DFT results

[HSE06 hybrid DFT] interstitial H near the SiO₂/Si(110) interface, 1.3 Å from interface 1 in a-SiO₂, bonded to 2 Si for q = +1 and to 1 Si for q = -1 (remark: one site in one model; its rebonding leaves an atom further out short of a bond; its depth differs with its charge; this method missed its lab check): thermodynamic transition level ε(+1/-1) relative to the Si valence band maximum = 0.83 eV, E_CBM(Si) − ε(+1/-1) = 0.30 eV, (+1/-1) charge transition level above the a-SiO₂ VBM = 4.36 eV, (+1/-1) charge transition level below the CBM of amorphous SiO₂ = 3.11 eV